compound	symmetry	theory	ΔE$_{f}$ [eV/atom]	experiment
Fe3MoO6	P-1	r²SCAN+U	-1.7	-
monoclinic Fe$_{14}$O$_{19}$(OH)$_{4}$·2H$_{2}$O	C2	r²SCAN+U+rVV10	-1.5	-
trigonal MoCr$_{3}$C$_{2}$	P$\bar{3}$m1	r²SCAN	0.0	-
Nb3Fe3H	Fd-3m	r²SCAN	-0.1	-
trigonal BaCaPb$_{2}$Sn$_{2}$	P$\bar{3}$m1	r²SCAN	-0.5	-
orthorhombic TaReB	Pmma	revTPSS	-0.6	-
tetragonal Ru$_{2}$OsO$_{6}$	P4$_{2}$/mnm	r²SCAN	-1.2	-
AlSeF7	Cc	r²SCAN	-2.7	-
orthorhombic VO(PO$_{4}$)	Cmcm	r²SCANh	-2.4	VO(PO4) (phase not stated): formation enthalpy -1658.5 kJ/mol (298 K)
triclinic Sr$_{2}$SnWO$_{6}$	P$\bar{1}$	r²SCAN	-2.6	-
Sc9B	P-6m2	r²SCAN	-0.1	-
rhombohedral Tl$_{2}$Mg$_{3}$PdO$_{8}$	R$\bar{3}$m	r²SCAN	-1.7	-